Calculated properties

[PBEsol] (100)-oriented orthorhombic ruthenium diboride surface, t_film = 8.6 Å: surface formation energy = 2.90 J/m²
[PBEsol] TiNiSi2 in Pmmn, (100) surface, 3.8 Å film: surface formation energy = 1.61 J/m²
[PET-OMAD-S (machine-learned potential)] (001)-oriented rock-salt scandium monocarbide surface in Fm3̄m, t_film = 13.9 Å: surface formation energy = 1.38 J/m²
[PBE] RuNiAgAl2 in I4mm, (110) surface, 4.2 Å film (remark: doubtful: it includes the strain energy of another functional's geometry): surface formation energy = 1.67 J/m²
[PBEsol] FeAs2 in Pnnm, (100) surface, 13.1 Å film: surface formation energy = 2.39 J/m²
[LDA] (0001)-oriented layered hexagonal aluminum nitride surface, t_film = 12.6 Å (remark: doubtful: it includes the strain energy of another functional's geometry): surface formation energy = 1.18 J/m²
[LDA] (110)-oriented zinc-blende aluminum phosphide surface in F4̄3m, t_film = 5.8 Å (remark: doubtful: it includes the strain energy of another functional's geometry): surface formation energy = 1.18 J/m²
[PET-OMAD-S (machine-learned potential)] AlB2 in P6/mmm, (10-11) surface, 12.2 Å film: surface formation energy = 1.68 J/m²
[PBEsol] (110)-oriented fluorite-type Al₂Cu surface in Fm3̄m, t_film = 10.1 Å: surface formation energy = 1.41 J/m²
[r2SCAN] NaBiS₂ (sodium bismuth sulfide) in R3̄m, (112̄0) surface plane, t_film = 6.1 Å: surface formation energy = 0.71 J/m²
[PBEsol] CuO (cupric oxide) in P4₂/mmc, (101) surface plane, t_film = 10.2 Å (remark: doubtful: it includes the strain energy of another functional's geometry): surface formation energy = 0.80 J/m²
[PET-OMat-S (machine-learned potential)] (110)-oriented CsCl-type MnRh surface, t_film = 12.7 Å: surface formation energy = 1.94 J/m²